Computed values

We ran r²SCAN+rVV10 on GdBiOSe₂ (#129) and found that its basal-plane hole effective mass is 0.12 m0.
When Ra3Nb2VO9 (P-3m1) is calculated with r²SCAN+U, the basal-plane hole effective mass is 1.7 m0 and the hole effective mass along the c axis is 35 m0.
We ran r²SCAN+U on Mn₂O(PO₄) (#15) and found that its effective hole mass mh parallel to [101̄] is 5.3 m0 and its hole mass along the b-axis is 36 m0.
We ran r²SCAN+rVV10 on Cs3Mg2SnCl9 (P-3m1) and found that its basal-plane hole effective mass is 1.4 m0 and its hole effective mass along the c axis is 30 m0.
When CaLaCrTaO₆ (#7) is calculated with r²SCAN+U, the hole eff. mass (25° from bc-plane normal) is 6.3 m0, the hole mass along the b-axis is 41 m0 and the hole mass 5° off [101̄] is 46 m0.
We ran r²SCAN on Zn₂GeF₆ (#162) and found that its basal-plane hole effective mass is 1.3 m0 and its hole effective mass along the c axis is 1.1 m0.
When C₃H₁₂B₅NO₁₀ (#2) is calculated with r²SCAN+rVV10, the hole effective mass at 9° from the c axis is 6.7 m0, the hole eff. mass (18° from bc-plane normal) is 13 m0 and the hole mass 22° off [110] is 28 m0.
We ran r²SCAN+rVV10 on KMnAuS2 (Cmme) and found that its hole effective mass along the c axis is 1.1 m0, its hole effective mass along [100] is 1.9 m0 and its hole mass along the b-axis is 12 m0.
We ran r²SCAN+rVV10 on PtSe₂F (#2) and found that its hole mass 17° off [111] is 0.23 m0, its hole mass 19° off [101̄] is 2.1 m0 and its hole mass 6° off [11̄1] is 2.2 m0.
When TlCuF₃ (#140) is calculated with r²SCAN, the basal-plane hole effective mass is 6.7 m0 and the hole effective mass along the c axis is 7.0 m0.
When Li₂SrVCl₆ (#146) is calculated with r²SCAN+U, the basal-plane hole effective mass is 20 m0 and the hole effective mass along the c axis is 12 m0.
When NiCoV4O12 (P1) is calculated with r²SCAN+U, the mh* (8° from b) is 3.2 m0, the hole effective mass at 42° from the c axis is 12 m0 and the mh* (37° from c*) is 26 m0.
When Rb2NaPu3O12 (R-3m) is calculated with r²SCAN, the basal-plane hole effective mass is 7.8 m0 and the hole effective mass along the c axis is 17 m0.
We ran r²SCAN+U on Li2MgCoCl6 (R3) and found that its basal-plane hole effective mass is 4.1 m0 and its hole effective mass along the c axis is 3.3 m0.
When BiSbO4 (Cmcm) is calculated with r²SCAN, the hole effective mass along [100] is 0.70 m0, the hole effective mass along the c axis is 3.9 m0 and the hole mass along the b-axis is 6.6 m0.
We ran r²SCAN on MoO3 (R3c) and found that its basal-plane hole effective mass is 3.2 m0 and its hole effective mass along the c axis is 3.4 m0.